{"formula": "bare Ru(0001) versus amorphous InGaZnO4 with 6.9 OH per nm²", "case": "initial uptake of (1-ethyl-1,4-cyclohexadiene)(ethylbenzene)ruthenium with no inhibitor, precursor at 10 Pa", "xc": "transition-state theory on optB88-vdW//r²SCAN+rVV10 (no better than guessing on published processes)", "remark": "r2SCAN+rVV10 missed its lab check on sticking probabilities; first steps on ideal surfaces, not a film's selectivity; one patch of a glass that a learned potential made; the limits are for a further step that takes 1 s or no time; the slab has a lower form; this approach missed its lab check on selectivity; uptake on InGaZnO4 may be too low; uptake on Ru(0001) may be too high", "lower estimate of log10 of the relative uptake rate, Ru(0001) vs. InGaZnO4, at T = 150 °C": 0.0, "lower estimate of log10 of the relative uptake rate, Ru(0001) vs. InGaZnO4, at T = 250 °C": 3.9, "lower estimate of log10 of the relative uptake rate, Ru(0001) vs. InGaZnO4, at T = 350 °C": 4.3, "upper limit of log10(R_Ru(0001)/R_InGaZnO4) for uptake at 150 °C": 7.4, "upper limit of log10(R_Ru(0001)/R_InGaZnO4) for uptake at 250 °C": 7.5, "upper limit of log10(R_Ru(0001)/R_InGaZnO4) for uptake at 350 °C": 7.1}